Computed values

Compound	Space group	Theory	Result
BiCsI₆Pb	P312	r2SCAN+rVV10	me* (∥ ab) 1.8 mₑ; electron effective mass along the c axis 0.89 mₑ
CaCl₆Sr₂	P4₂/mnm	r2SCAN+rVV10	me* (∥ ab) 0.54 mₑ; electron effective mass along the c axis 0.41 mₑ
C₈H₈Br₂CdN₂S₂	P1̄	r2SCAN+rVV10	effective mass mn* for electrons 5° away from the c axis 2.0 mₑ; electron effective mass m* along a direction tilted 9° from the reciprocal axis a* 5.2 mₑ; conduction-band effective mass 18° off the ac-plane normal 12 mₑ
matlockite-type barium fluoroiodide	P4/nmm	r2SCAN+rVV10	me* (∥ ab) 0.38 mₑ; electron effective mass along the c axis 0.95 mₑ
Br₃RhTe₆	R3̄c	r2SCAN+rVV10	me* (∥ ab) 0.80 mₑ; electron effective mass along the c axis 0.31 mₑ
Cl₃HgTi	P1̄	r2SCAN+U+rVV10	effective mass of electrons at an angle of 9° to the crystallographic a axis 5.6 mₑ; me* (11° from c*) 23 mₑ; conduction-band effective mass 18° off the ac-plane normal 40 mₑ
Rb3LiTh2S6	C2/m	r2SCAN+rVV10	electron effective mass along a direction 17° from [101̄] 0.82 mₑ; electron effective mass along a direction 11° from [101] 0.94 mₑ; effective electron mass in the b direction 0.95 mₑ
InPuO4(OH)2	P-1	r²SCAN	electron effective mass along a direction 9° from [11̄0] 5.8 mₑ; electron effective mass along a direction 13° from [111̄] 11 mₑ; effective mass mn* for electrons 3° away from the c axis 12 mₑ
Mn₄NiO₈	C2/m	r2SCAN+U	me* (2° from c*) 1.6 mₑ; effective electron mass in the b direction 2.3 mₑ; effective mass of electrons at an angle of 2° to the crystallographic a axis 3.1 mₑ
barium zirconium borate	R3̄	r²SCAN	me* (∥ ab) 1.2 mₑ; electron effective mass along the c axis 3.7 mₑ
Na₃S₆UY₂	C2/m	r²SCAN	effective electron mass in the b direction 0.49 mₑ; me*[100] 0.50 mₑ; out-of-plane (⊥ ab) electron effective mass m* 0.73 mₑ
C₇H₈MnN₄O₃	P1̄	r2SCAN+rVV10	electron effective mass along a direction 8° from [011] 1.6 mₑ; electron effective mass along a direction 17° from [11̄0] 3.6 mₑ; electron effective mass along a direction 7° from [111̄] 9.0 mₑ
C₉H₁₉BN₄O₅	Cc	r2SCAN+rVV10	electron effective mass m* along a direction tilted 7° from the reciprocal axis a* 0.94 mₑ; effective electron mass in the b direction 0.95 mₑ; effective mass mn* for electrons 7° away from the c axis 2.2 mₑ
Cd₂CrF₈Li	Cmmm	r2SCAN+U	me*[100] 0.95 mₑ; effective electron mass in the b direction 2.4 mₑ; electron effective mass along the c axis 4.4 mₑ
HgI₆U	P1̄	r2SCAN+rVV10	electron effective mass along a direction 22° from [111̄] 30 mₑ
C₁₇H₁₄O₄	P1̄	r2SCAN+rVV10	conduction-band effective mass 8° off the ac-plane normal 1.1 mₑ; electron effective mass along a direction 8° from [101] 5.5 mₑ; electron effective mass m* along a direction tilted 28° from the reciprocal axis a* 34 mₑ